Q: What does DFT-r2SCAN give for HfTi2SiC4 in P3m1, trigonal?
A: The wavenumber of the lowest-lying optical phonon at the Brillouin zone centre (negative if imaginary) is 76.10 cm-1.

Q: What does rVV10 give for YHBrI in R3m, rhombohedral?
A: The wavenumber of the lowest-lying optical phonon at the Brillouin zone centre (negative if imaginary) is 83.73 cm-1.